Computed values

Si(111) with a single hydrogen atom chemisorbed on each first-layer silicon atom, etch step (*Si)Ge(OH)3 + HF(g) → *SiH + GeF(OH)3(g) (HF breaking the last Ge-Si back bond), in-plane cell area of 1.15 nm² by transition-state theory on RPBE//r2SCAN+rVV10 (remark: r2SCAN+rVV10 missed its lab check on barriers) => log10 of the elementary-step rate per free surface site in s⁻¹ from the gas at p = 1 Torr and T = 25 °C -26.4, log10 of the elementary-step rate per free surface site in s⁻¹ from the gas at p = 1 Torr and T = 250 °C -14.3, log10 of the elementary-step rate per free surface site in s⁻¹ from the gas at p = 1 Torr and T = 600 °C -7.8, log10 of the elementary-step rate constant in s⁻¹ from the adsorbed state at T = 25 °C -21.4, log10 of the elementary-step rate constant in s⁻¹ from the adsorbed state at T = 250 °C -7.1, log10 of the elementary-step rate constant in s⁻¹ from the adsorbed state at T = 600 °C 0.6
(101) surface of α-cristobalite SiO2 with a single-silanol density of 4.9 nm⁻², etch step (*O)3Si(CH3) + H2O(g) → (*O)2Si(CH3)(OH) + *OH (H2O breaking the Si-O back bond), in-plane cell area of 1.63 nm² by transition-state theory on r2SCAN+rVV10 (remark: this method missed its lab check on barriers) => log10 of the elementary-step rate per free surface site in s⁻¹ from the gas at p = 1 Torr and T = 25 °C -20.7, log10 of the elementary-step rate per free surface site in s⁻¹ from the gas at p = 1 Torr and T = 250 °C -11.0, log10 of the elementary-step rate per free surface site in s⁻¹ from the gas at p = 1 Torr and T = 600 °C -5.7, log10 of the elementary-step rate constant in s⁻¹ from the adsorbed state at T = 25 °C -20.2, log10 of the elementary-step rate constant in s⁻¹ from the adsorbed state at T = 250 °C -6.6, log10 of the elementary-step rate constant in s⁻¹ from the adsorbed state at T = 600 °C 0.7